Simulation summary

When NaGe3P3 [Pmc21] is calculated with r2SCAN, the maximum directional lattice thermal conductivity at room temperature from the Boltzmann transport equation with r2SCAN is 10.06 W/(m K). We ran r2SCAN on chalcopyrite SnMgAs2 [I-42d] and found that its maximum directional lattice thermal conductivity at room temperature from the Boltzmann transport equation with r2SCAN is 14.47 W/(m K). We ran r2SCAN+rVV10 on BaCaSn [Pnma] and found that its maximum directional lattice thermal conductivity at room temperature from the Boltzmann transport equation with r2SCAN is 1.98 W/(m K). When Ba2InTaO6 [Fm-3m] is calculated with r2SCAN, the maximum directional lattice thermal conductivity at room temperature from the Boltzmann transport equation with r2SCAN is 6.63 W/(m K). We ran r2SCAN on Mg2Ge2SbP3 [C2] and found that its maximum directional lattice thermal conductivity at room temperature from the Boltzmann transport equation with r2SCAN is 12.62 W/(m K). We ran r2SCAN on ferroelectric orthorhombic hafnia and found that its maximum directional lattice thermal conductivity at room temperature from the Boltzmann transport equation with r2SCAN is 12.37 W/(m K). When olivine-type calcium thiosilicate is calculated with r2SCAN, the maximum directional lattice thermal conductivity at room temperature from the Boltzmann transport equation with r2SCAN is 5.12 W/(m K). We ran r2SCAN on beta-lithium gallium oxide and found that its maximum directional lattice thermal conductivity at room temperature from the Boltzmann transport equation with r2SCAN is 23.24 W/(m K). We ran r2SCAN on La2Sn2O7 [Fd-3m] (temperature: 300) and found that its maximum directional lattice thermal conductivity at room temperature from the Boltzmann transport equation with r2SCAN is 7.46 W/(m K), its κL (avg., isotopically pure, 300 K, r2SCAN-BTE) is 7.48 W/(m K), its 4ph scattering rate Γ_4ph normalised by the total rate for heat-carrying modes at room temperature (BTE with r2SCAN force constants) is 5.1 %, its phonon mean-free-path at a normalised accumulated thermal conductivity of 0.5 at room temperature (Peierls–Boltzmann equation, r²SCAN) is 120.5 nm, its lattice thermal conductivity along the a axis at room temperature from the Boltzmann transport equation with r2SCAN is 7.46 W/(m K) and its b-axis lattice thermal conductivity at room temperature from the Boltzmann transport equation with r2SCAN is 7.46 W/(m K). We ran r2SCAN on Ba2Y2O5 (barium yttrium oxide) [Pbam] and found that its maximum directional lattice thermal conductivity at room temperature from the Boltzmann transport equation with r2SCAN is 2.55 W/(m K). We ran r2SCAN on Cd4ZnTe5 (cadmium zinc telluride) [R3m] and found that its maximum directional lattice thermal conductivity at room temperature from the Boltzmann transport equation with r2SCAN is 4.01 W/(m K). We ran r2SCAN+rVV10 on AgPN2 [I-42d] (temperature: 300) and found that its maximum directional lattice thermal conductivity at room temperature from the Boltzmann transport equation with r2SCAN is 17.33 W/(m K), its κL (avg., isotopically pure, 300 K, r2SCAN-BTE) is 17.16 W/(m K), its 4ph scattering rate Γ_4ph normalised by the total rate for heat-carrying modes at room temperature (BTE with r2SCAN force constants) is 17.0 %, its phonon mean-free-path at a normalised accumulated thermal conductivity of 0.5 at room temperature (Peierls–Boltzmann equation, r²SCAN) is 179.0 nm, its lattice thermal conductivity along the a axis at room temperature from the Boltzmann transport equation with r2SCAN is 17.33 W/(m K) and its b-axis lattice thermal conductivity at room temperature from the Boltzmann transport equation with r2SCAN is 17.33 W/(m K).